Computed values

compound, symmetry, case, functional, remark, result
4H-SiC, "P63mc, hexagonal", "B at the C position next to a missing Si atom (B_C–v_Si), on the hexagonal site of C and the quasi-cubic site of Si, net spin 1 μB at charge -2 and 0 μB at charge -3", DD-r2SCAN, the same atoms are lower as another defect; such values missed their lab check, "reorganization energy in charge state -2, from the optimized geometry of charge state -3 0.34 eV; S (q = -2, from the q = -3 geometry) 4.7; effective mode energy in charge state -2, one-dimensional -2/-3 configuration coordinate 64 meV; reorganization energy in charge state -3, from the optimized geometry of charge state -2 0.37 eV; S (q = -3, from the q = -2 geometry) 4.8; effective mode energy in charge state -3, one-dimensional -2/-3 configuration coordinate 68 meV"
alpha-Al2O3, -, "Co at the Al position (Co_Al), net spin 3 μB at charge -1 and 2 μB at charge -2", HISS, such values missed their lab check, "reorganization energy in charge state -1, from the optimized geometry of charge state -2 1.18 eV; S (q = -1, from the q = -2 geometry) 14; effective mode energy in charge state -1, one-dimensional -1/-2 configuration coordinate 76 meV; reorganization energy in charge state -2, from the optimized geometry of charge state -1 1.14 eV; S (q = -2, from the q = -1 geometry) 14; effective mode energy in charge state -2, one-dimensional -1/-2 configuration coordinate 72 meV"